Calculated properties

With PET-OMAD-S+D3(BJ) (machine-learned potential), we obtain for Al2Ga3InN6 in Pmm2, no. 25 (remark: without LO-TO splitting) a highest-frequency Γ mode without LO–TO splitting of 765 cm⁻¹. With r²SCAN, we obtain for Sr4P2BrI in R-3m a static dielectric constant κ of 10.8. With r²SCAN, we obtain for CaMg3Se4 in Cm, no. 8 (under 1 GPa pressure) a static dielectric constant κ of 11.1. Calculations on InGa4BP6 in P3m1 with r²SCAN yield a hole eff. mass (directional harmonic avg.) of 0.293 m_0. With rev-vdW-DF2, we obtain for stannite Cu2ZnGeS4 in I-42m a ΔHf of -0.55 eV per atom. With HISS, we obtain for ordered Mg0.5Zn0.5Y in Fm-3m, no. 225 a N(E) within ~0.2 eV of EF of 0.726 states/eV per atom, a mean Fermi velocity ⟨vF⟩ of 3.699 10⁵ m/s, a GH of 31.13 GPa, a Young's modulus (Voigt–Reuss–Hill average) of 77.80 GPa, a single-crystal elastic constant C11 of 71.80 GPa and a single-crystal elastic constant C12 of 41.86 GPa. Calculations on Ti3Cu2Zn in P4/mmm with PBEsol yield a N(E) within ~0.2 eV of EF of 1.000 states/eV per atom, a spin polarization near EF of -6.95 %, a GH of 40.85 GPa, a Young's modulus (Voigt–Reuss–Hill average) of 111.5 GPa, a single-crystal elastic constant C11 of 157.4 GPa and a single-crystal elastic constant C12 of 122.9 GPa. Calculations on Al6AuSi2 in P-62m, no. 189 with MACE-MPA-0 (machine-learned potential) yield a compression modulus of 91 GPa. With r²SCAN, we obtain for ordered Ge1.5Sn0.5O3 in R-3, no. 148 (remark: doubtful) a Debye temperature derived from elastic moduli of 544.2 K. Calculations on BaILuO6 in P312, no. 149 ((0001) biaxial strain, ε∥ = +3%, ε⊥ = 0) with PBEsol yield a ⟨σ∥⟩ (tension positive) of 6.980 GPa. With optB88-vdW, we obtain for ordered Ba0.5Sr0.5Ge2As2 in P2/m, no. 10 a ΔHf of -0.47 eV per atom. Calculations on ordered LuHf0.5Zr0.5NO2 in C2, no. 5 with r²SCAN yield a mass density of 9.161 g/cm³, a mean nearest-neighbor separation of 2.125 Å, a cell parameter a of 9.815 Å, a lattice constant b of 5.737 Å, a unit-cell edge length c of 5.552 Å and a β angle of the conventional unit cell of 124.4 deg.